Task: estimate the r²SCAN result for zincblende InP (space group F-43m).
Answer: isotropic aggregate VP 4.933 km/s, transverse acoustic velocity vT in polycrystalline form 2.714 km/s and ΘD (elastic) 305.1 K
In experiments on InP (F-43m), the longitudinal speed of sound is 5.13 km/s (zincblende, 300 K), the transverse speed of sound is 3.1 km/s (zincblende, 300 K) and the Debye temperature is 321 K.

Task: estimate the GGA-PBEsol result for NbWAl intermetallic (space group Imma).
Answer: isotropic aggregate VP 5.573 km/s, transverse acoustic velocity vT in polycrystalline form 2.919 km/s and ΘD (elastic) 383.5 K

Q: What does PET-OMAD-S (machine-learned potential) give for ordered In0.2Al0.6Ga0.2P0.2As0.8 (space group Cm)?
A: The isotropic aggregate VP is 5.134 km/s, the transverse acoustic velocity vT in polycrystalline form is 2.840 km/s and the ΘD (elastic) is 329.9 K.

Q: What does GGA-PBEsol give for Nb6PdAu intermetallic (space group Pm-3)?
A: The isotropic aggregate VP is 5.368 km/s, the transverse acoustic velocity vT in polycrystalline form is 2.668 km/s and the ΘD (elastic) is 346.1 K.